TbMn2Si2 (I4/mmm, tetragonal) / r2SCAN meta-GGA (remark: 4f levels left out) / calculated band gap: 0.00 eV